{"compound": "GaN", "system": "Fe_Ga–In_Ga complex, charge 0, spin 5/2, about Cs symmetry, nucleus: Ga with 4 N at 1.93 to 1.96 Å, 3.22 Å from the atom with the most spin, mean of 2 alike", "method": "DD-PBE0 on HSE06 geometries", "e²qQ/h for ⁶⁹Ga [MHz]": -4.01, "local spin population from Voronoi analysis [electrons]": 0.011}
{"compound": "nickel adatom on iridium (100)", "method": "transition-state theory on r²SCAN+rVV10", "remark": "this method missed its lab check on barriers; functionals disagree on its spin; the prefactor is assumed, and may be tenfold off", "adatom-surface atom exchange rate per path at 25 °C [s⁻¹]": 5.8e-11, "adatom-surface atom exchange rate per path at 100 °C [s⁻¹]": 2.2e-06, "adatom-surface atom exchange rate per path at 250 °C [s⁻¹]": 0.37, "adatom-surface atom exchange rate per path at 400 °C [s⁻¹]": 300}
{"compound": "amorphous multicomponent oxide with In, Ga and Zn cations in a mole ratio of 3:2:1", "system": "O atom (bonded to 3 In and 1 Ga; 2.66 Å from the defect) at an O vacancy with one H 2.3 Å away (charge -1; as H on metal; the missing O was bonded to 2 In and 2 Ga; the metals nearest to the vacant site are In at 1.8 Å, Ga at 2.2 Å, In at 2.4 Å, Ga at 2.4 Å and In at 2.8 Å)", "method": "HSE06 on r²SCAN geometries", "remark": "such values missed their lab check; a learned potential made the glass; metals trap two of the electrons, and in HSE06 such forms are almost never as stable as charge +1", "¹⁷O quadrupole coupling C_Q (eQV_zz/h) [MHz]": -1.50}
{"compound": "a-HfO2 with OH at 6.7 per nm², then fluorine-substituted (F for OH, 6.7 per nm²)", "system": "recoil ejection of HfF from the surface, single trajectory, 16.91 eV kick to the whole HfF group along the outward normal (2 Hf-O and 3 Hf-F surface bonds, Hf 1.90 Å below the topmost atom), 1.19 nm² cell at 0 K, fragment taken as the kicked atoms with the ligands they carried, less any lost on the way", "method": "r²SCAN molecular dynamics", "remark": "a learned potential made the glass", "height of the departing fragment above its starting position at 173.86 fs [Å]": 3.53, "height of the departing fragment above its starting position at 222.71 fs [Å]": 4.00}
{"compound": "(100)-oriented Si0.5Ge0.5 with a 2×1 surface whose dimer atoms each carry one H", "system": "etch step (*Ge)2(*SiH)Ge• + XeF2(g) → (*Ge)2(*SiH)GeF + XeF(g) (the dangling bond taking F from XeF2), 1.22 nm² slab model", "method": "RPBE//r²SCAN+rVV10", "remark": "not checked against measurements; one random arrangement of the alloy; other bonds change too", "reaction energy before product desorption (relative to isolated reactants) [eV]": -4.51}
{"compound": "atomic C adsorbed on Mo(110) precovered with 2.3 acac per nm²", "system": "1.75 nm² cell, acac: acetylacetonate", "method": "r²SCAN+rVV10//rev-vdW-DF2", "remark": "the same calculation in rev-vdW-DF2 missed its lab check on clean surfaces; the layer has a lower arrangement that the search missed", "reaction energy of formation from gaseous CH4 and gaseous H2 [eV]": 0.75}
{"compound": "Ta", "space_group": "Im-3m", "system": "free-standing [100] NW (diameter 2.04 nm), 60 atoms per unit cell", "method": "PBEsol on rescaled r²SCAN geometries", "g(EF), electronic density of states per atom at the Fermi level [states/(eV atom)]": 1.24}
{"compound": "single Ta adatom on bare CoSi2(111), ending in a Si-Co-Si trilayer", "method": "transition-state theory on RPBE with r²SCAN+rVV10's prefactor", "remark": "the same calculation in r2SCAN+rVV10 missed its lab check on barriers", "site-to-site jump frequency per path along the easiest direction at 25 °C [s⁻¹]": 1.8e-27, "site-to-site jump frequency per path along the easiest direction at 100 °C [s⁻¹]": 1.5e-19, "site-to-site jump frequency per path along the easiest direction at 250 °C [s⁻¹]": 1.6e-10, "site-to-site jump frequency per path along the easiest direction at 400 °C [s⁻¹]": 1.7e-05}
{"compound": "the gas-phase protolysis PtF6 + H2O2 → Pt(OOH)F5 + HF", "method": "transition-state theory with Eckart tunneling on r²SCAN-D4//ωB97X-D3(BJ)", "remark": "the same calculation in ωB97M-V missed its lab check on rates; in ωB97M-V at 300 °C it's limited by collisions, so only an upper bound; overstated, as the saddle lies below the reactants; strong spin-orbit coupling is left out", "decadic logarithm of the reaction rate constant in cm³ per molecule per second at 100 °C in the high-pressure limit": -9.4, "decadic logarithm of the reaction rate constant in cm³ per molecule per second at 200 °C in the high-pressure limit": -9.3, "decadic logarithm of the reaction rate constant in cm³ per molecule per second at 300 °C in the high-pressure limit": -9.3, "decadic logarithm of the reaction rate constant in cm³ per molecule per second at 400 °C in the high-pressure limit": -9.3}
{"compound": "monoclinic O2Zr", "space_group": "P21/c", "system": "C_O–Si_Zr complex, lowest formation energy configuration for each q", "method": "hybrid DFT (HSE06)", "remark": "not checked against measurements", "(2+/3+) defect level above the top of the valence band [eV]": 2.80, "pressure dependence of the (+3/+2) level above EV, d(ET − EV)/dP [meV/GPa]": -19, "∂(E_CBM − ε(+3/+2))/∂P [meV/GPa]": 16}
{"compound": "Ti/Au(111) (single adatom, 3% biaxial compression)", "method": "r²SCAN+rVV10", "closest Au separation at the diffusion saddle point (lowest-barrier hop) [Å]": 2.56, "adatom height at the transition state of the easiest hop, relative to the clean surface's outermost atom [Å]": 1.97, "net Bader charge at the saddle point of the lowest-energy hopping path [e]": 1.21, "magnitude of the adatom's Hirshfeld magnetic moment (spin only) at the easiest hop's transition state [μB]": 1.87}
{"compound": "antipolar orthorhombic (Pbca) ZrO2 with Mg on 3.12% of the cation sites and Nb on 6.25% of the cation sites", "system": "stress-free, one quasi-random Zr29Nb2MgO64 cell", "method": "r²SCAN+rVV10", "mean Bader charge on Nb atoms [e]": 2.88, "mean Bader charge on Zr atoms [e]": 2.69, "mean Bader charge on Mg atoms [e]": 1.78, "mean Bader charge on O atoms [e]": -1.34}